First-principles data

When AgBr8Ga2Rb [P-3] is calculated with HSE06 hybrid DFT, the theoretical least direct gap is 3.82 eV and the theoretical band gap with spin-orbit coupling is 3.72 eV.